compound  space group  case  functional  cell spin magnetic moment [μ_B]  highest spin moment of any atom [μ_B]
Tl3FeCl5  Fmmm  neutral Tl vacancy (9-fold site), 36-atom cell  PBEsol  17  3.403